Simulation summary

CaZrZnGa in F-43m, No. 216 was studied in SCAN+rVV10, where its density of electronic states g(E) within roughly 0.2 eV on either side of the Fermi level equals 0.764 states/eV per atom and its ⟨vF⟩ equals 3.652 10⁵ m/s.
Within r2SCAN+rVV10, Cu2Ag2SnSb in P4mm is found to have a density of electronic states g(E) within roughly 0.2 eV on either side of the Fermi level of 0.289 states/eV per atom.
YCoSn2 in Cmcm, No. 63 was studied in DFT (PBEsol), where its density of electronic states g(E) within roughly 0.2 eV on either side of the Fermi level equals 0.507 states/eV per atom, its arithmetic mean of the Voigt and Reuss shear moduli equals 44.21 GPa, its Hill-averaged Young's modulus equals 115.3 GPa, its Poisson's ratio (Voigt–Reuss–Hill average) equals 0.304, its vL (polycrystal) equals 4.433 km/s and its vt (polycrystal) equals 2.352 km/s.
Within mBEEF, LaPd2Ga in P6_3/mmc, No. 194 is found to have a density of electronic states g(E) within roughly 0.2 eV on either side of the Fermi level of 0.493 states/eV per atom.
Within AM05, Y2IrNi3 in R-3m, No. 166 is found to have a density of electronic states g(E) within roughly 0.2 eV on either side of the Fermi level of 0.906 states/eV per atom.
Within HSE06 hybrid DFT, BaTi2Ir2 in I4/mmm, No. 139 is found to have a density of electronic states g(E) within roughly 0.2 eV on either side of the Fermi level of 0.630 states/eV per atom.
Within HSE06 hybrid DFT, Ag2CuSiTe4 in I-42m, No. 121 (+1% strain applied along the [001] axis) is found to have a density of electronic states g(E) within roughly 0.2 eV on either side of the Fermi level of 0.416 states/eV per atom, an elastic strain energy of 0.250 meV/atom and a σ (uniaxial, tension positive) of 0.303 GPa.
Within BLYP, NbPd3 in P63/mmc is found to have a density of electronic states g(E) within roughly 0.2 eV on either side of the Fermi level of 0.571 states/eV per atom.